First-principles data

Within DFT (r2SCAN), a Zn atom (bonded to 5 O; to 4 O without the defect; 2.70 Å from the defect) at interstitial H (charge -1; as a hydroxyl; nearest metals Ga at 2.3 Å, In at 2.4 Å, In at 2.6 Å, Zn at 2.7 Å and In at 2.9 Å) in amorphous oxide with a metal composition of In:Ga:Zn = 2:1:2 (remark: not checked against measurements; a learned potential made the glass; metals trap two of the electrons, and in HSE06 such forms are almost never as stable as charge +1; without the cell's charged background, about 0.2 eV higher per unit of positive charge; with the core hole its sign may differ) is found to have an initial-state ΔBE(Zn 1s) vs. the Zn mean in the defect-free film of 0.21 eV and an initial-state ΔBE(Zn 1s) vs. the same atom without the defect of -0.20 eV.

A Zn atom (neighbours O at 1.86, 1.90 and 1.96 Å; nearest metal Zn at 2.72 Å; 2.11 Å from the defect) at an O vacancy (charge +2; the missing O was bonded to 2 In and 2 Zn; nearest metals Zn at 2.1 Å, In at 2.1 Å, In at 2.5 Å, Zn at 2.7 Å and Zn at 3.3 Å) in amorphous oxide with a metal composition of In:Ga:Zn = 1:1:2 was studied in DFT (r2SCAN) (remark: not checked against measurements; a learned potential made the glass; without the cell's charged background, about 0.2 eV higher per unit of positive charge; with the core hole its sign may differ), where its initial-state ΔBE(Zn 1s) vs. the Zn mean in the defect-free film equals 1.13 eV and its initial-state ΔBE(Zn 1s) vs. the same atom without the defect equals 0.88 eV.

Within DFT (r2SCAN), a Zn atom (bonded to 4 O; 2.84 Å from the defect) at an O vacancy (charge 0; the missing O was bonded to 1 Ga and 3 Zn; nearest metals Zn at 1.5 Å, Ga at 1.6 Å, Zn at 2.2 Å, Zn at 2.6 Å and Zn at 2.8 Å) in amorphous oxide with a metal composition of In:Ga:Zn = 1:1:4 (remark: not checked against measurements; a learned potential made the glass; includes a lasting rearrangement of the glass; with the core hole its sign may differ) is found to have an initial-state ΔBE(Zn 1s) vs. the Zn mean in the defect-free film of 0.69 eV and an initial-state ΔBE(Zn 1s) vs. the same atom without the defect of 0.27 eV.

A Zn atom (bonded to 4 O; 3.94 Å from the defect) at an O vacancy holding one H (charge +1; as H on metal; the missing O was bonded to 2 In, 1 Ga and 1 Zn; nearest metals Ga at 2.0 Å, In at 2.3 Å, In at 2.5 Å, Zn at 2.5 Å and In at 3.4 Å) in amorphous oxide with a metal composition of In:Ga:Zn = 5:1:3 was studied in DFT (r2SCAN) (remark: not checked against measurements; a learned potential made the glass; without the cell's charged background, about 0.2 eV higher per unit of positive charge; with the core hole its sign may differ), where its initial-state ΔBE(Zn 1s) vs. the Zn mean in the defect-free film equals -0.14 eV and its initial-state ΔBE(Zn 1s) vs. the same atom without the defect equals -0.14 eV.

A Zn atom (bonded to 4 O; to 5 O without the defect; 3.50 Å from the defect) at an O vacancy holding one H (charge -1; as H on metal; the missing O was bonded to 2 In and 1 Ga; nearest metals In at 1.9 Å, Ga at 2.1 Å, In at 2.3 Å, Zn at 2.7 Å and Zn at 3.2 Å) in amorphous In-Ga-Zn oxide (In:Ga:Zn = 2:1:1) was studied in DFT (r2SCAN) (remark: not checked against measurements; a learned potential made the glass; it may ionize in a larger cell; metals trap two of the electrons, and in HSE06 such forms are almost never as stable as charge +1; without the cell's charged background, about 0.2 eV higher per unit of positive charge; with the core hole its sign may differ), where its initial-state ΔBE(Zn 1s) vs. the Zn mean in the defect-free film equals -0.03 eV and its initial-state ΔBE(Zn 1s) vs. the same atom without the defect equals 0.01 eV.

A Zn atom (bonded to 4 O; 3.62 Å from the defect) at interstitial H (charge -1; as a hydroxyl; nearest metals Zn at 2.5 Å, Zn at 2.5 Å, Zn at 2.7 Å, Zn at 3.2 Å and Zn at 3.6 Å) in amorphous InGaZnO4 of low density (5.53 g/cm³) was studied in DFT (r2SCAN) (remark: not checked against measurements; a learned potential made the glass; it may ionize in a larger cell; metals trap two of the electrons, and in HSE06 such forms are almost never as stable as charge +1; includes a lasting rearrangement of the glass; without the cell's charged background, about 0.2 eV higher per unit of positive charge; with the core hole its sign may differ), where its initial-state ΔBE(Zn 1s) vs. the Zn mean in the defect-free film equals 0.32 eV and its initial-state ΔBE(Zn 1s) vs. the same atom without the defect equals 0.06 eV.

Within DFT (r2SCAN), a Zn atom (bonded to 4 O; 3.07 Å from the defect) at interstitial H (charge -1; as H on metal; nearest metals Zn at 1.7 Å, Zn at 1.7 Å, Zn at 2.4 Å, Zn at 3.1 Å and In at 3.1 Å) in amorphous oxide with a metal composition of In:Ga:Zn = 1:3:2 (remark: not checked against measurements; a learned potential made the glass; usually not the lowest form at this charge; without the cell's charged background, about 0.2 eV higher per unit of positive charge; with the core hole its sign may differ) is found to have an initial-state ΔBE(Zn 1s) vs. the Zn mean in the defect-free film of 0.05 eV and an initial-state ΔBE(Zn 1s) vs. the same atom without the defect of 0.06 eV.

A Zn atom (bonded to 4 O; 3.54 Å from the defect) at an O vacancy holding one H (charge +1; as H on metal; the missing O was bonded to 3 In and 1 Zn; nearest metals Zn at 1.9 Å, In at 2.2 Å, In at 2.6 Å, In at 2.7 Å and Zn at 2.7 Å) in a-InZnO (In:Zn = 1:1) was studied in DFT (r2SCAN) (remark: not checked against measurements; a learned potential made the glass; without the cell's charged background, about 0.2 eV higher per unit of positive charge; with the core hole its sign may differ), where its initial-state ΔBE(Zn 1s) vs. the Zn mean in the defect-free film equals 0.31 eV and its initial-state ΔBE(Zn 1s) vs. the same atom without the defect equals -0.03 eV.

Within DFT (r2SCAN), a Zn atom (bonded to 4 O; 3.38 Å from the defect) at an O vacancy (charge 0; the missing O was bonded to 3 Ga; nearest metals Ga at 1.4 Å, Ga at 1.6 Å, Ga at 2.3 Å, Ga at 3.4 Å and Zn at 3.4 Å) in amorphous Ga-Zn oxide (Ga:Zn = 2:1) (remark: not checked against measurements; a learned potential made the glass; with the core hole its sign may differ) is found to have an initial-state ΔBE(Zn 1s) vs. the Zn mean in the defect-free film of 0.12 eV and an initial-state ΔBE(Zn 1s) vs. the same atom without the defect of 0.04 eV.

A Zn atom (bonded to 4 O; 3.73 Å from the defect) at interstitial H (charge -1; as a hydroxyl; nearest metals Ga at 2.3 Å, Zn at 2.3 Å, Zn at 2.4 Å, Zn at 2.6 Å and Zn at 2.7 Å) in amorphous Ga-Zn oxide (Ga:Zn = 1:2) was studied in DFT (r2SCAN) (remark: not checked against measurements; a learned potential made the glass; metals trap two of the electrons, and in HSE06 such forms are almost never as stable as charge +1; includes a lasting rearrangement of the glass; without the cell's charged background, about 0.2 eV higher per unit of positive charge; with the core hole its sign may differ), where its initial-state ΔBE(Zn 1s) vs. the Zn mean in the defect-free film equals -0.71 eV and its initial-state ΔBE(Zn 1s) vs. the same atom without the defect equals -0.53 eV.

A Zn atom (bonded to 4 O; 3.77 Å from the defect) at interstitial H (charge -1; as a hydroxyl; nearest metals Zn at 2.5 Å, Zn at 2.5 Å, Zn at 2.6 Å, Zn at 2.6 Å and Zn at 3.1 Å) in a-GaZnO (Ga:Zn = 1:5) was studied in DFT (r2SCAN) (remark: not checked against measurements; a learned potential made the glass; metals trap two of the electrons, and in HSE06 such forms are almost never as stable as charge +1; includes a lasting rearrangement of the glass; without the cell's charged background, about 0.2 eV higher per unit of positive charge; with the core hole its sign may differ), where its initial-state ΔBE(Zn 1s) vs. the Zn mean in the defect-free film equals -0.31 eV and its initial-state ΔBE(Zn 1s) vs. the same atom without the defect equals 0.24 eV.

A Zn atom (bonded to 4 O; 3.71 Å from the defect) at an O vacancy (charge +2; the missing O was bonded to 2 Ga and 2 Zn; nearest metals Ga at 2.5 Å, Zn at 2.6 Å, Zn at 3.0 Å, Ga at 3.1 Å and Zn at 3.1 Å) in a-GaZnO (Ga:Zn = 1:1) was studied in DFT (r2SCAN) (remark: not checked against measurements; a learned potential made the glass; without the cell's charged background, about 0.2 eV higher per unit of positive charge; with the core hole its sign may differ), where its initial-state ΔBE(Zn 1s) vs. the Zn mean in the defect-free film equals -0.79 eV and its initial-state ΔBE(Zn 1s) vs. the same atom without the defect equals -0.05 eV.

Within DFT (r2SCAN), a Zn atom (bonded to 4 O; 3.35 Å from the defect) (the higher in shift of 2 such) at an O vacancy (charge +2; the missing O was bonded to 1 In and 3 Zn; nearest metals Zn at 1.7 Å, In at 2.0 Å, Zn at 2.6 Å, Zn at 3.1 Å and Zn at 3.2 Å) in a-InZnO (In:Zn = 1:3) (remark: not checked against measurements; a learned potential made the glass; without the cell's charged background, about 0.2 eV higher per unit of positive charge; with the core hole its sign may differ) is found to have an initial-state ΔBE(Zn 1s) vs. the Zn mean in the defect-free film of 0.17 eV and an initial-state ΔBE(Zn 1s) vs. the same atom without the defect of 0.11 eV.

Within DFT (r2SCAN), a Zn atom (bonded to 4 O; 3.43 Å from the defect) at an O vacancy (charge 0; the missing O was bonded to 2 In, 1 Ga and 1 Zn; nearest metals Ga at 1.7 Å, In at 2.1 Å, In at 2.4 Å, Zn at 2.7 Å and Zn at 2.9 Å) in amorphous oxide with a metal composition of In:Ga:Zn = 2:1:3 (remark: not checked against measurements; a learned potential made the glass; it may ionize in a larger cell; with the core hole its sign may differ) is found to have an initial-state ΔBE(Zn 1s) vs. the Zn mean in the defect-free film of 0.05 eV and an initial-state ΔBE(Zn 1s) vs. the same atom without the defect of 0.03 eV.

A Zn atom (with a share of the trapped electrons; neighbours O at 1.97, 1.98 and 2.02 Å; nearest metal Zn at 2.34 Å; 3.72 Å from the defect) at interstitial H (charge -1; as a hydroxyl; nearest metals Zn at 2.4 Å, Zn at 2.5 Å, Ga at 2.8 Å, Ga at 2.9 Å and Zn at 2.9 Å) in amorphous oxide with a metal composition of In:Ga:Zn = 1:3:6 was studied in DFT (r2SCAN) (remark: not checked against measurements; a learned potential made the glass; it may ionize in a larger cell; metals trap two of the electrons, and in HSE06 such forms are almost never as stable as charge +1; without the cell's charged background, about 0.2 eV higher per unit of positive charge; with the core hole its sign may differ), where its initial-state ΔBE(Zn 1s) vs. the Zn mean in the defect-free film equals -0.01 eV and its initial-state ΔBE(Zn 1s) vs. the same atom without the defect equals 0.27 eV.